First-principles data

Mn₂NbS₆ [#12] was studied in r2SCAN+D3(BJ), where its mean interlayer distance equals 5.760 angstrom.

The (11-20) surface of In3GaPAs3 [P3m1] (4.2 Å film) was studied in HISS, where its IP equals 6.12 eV.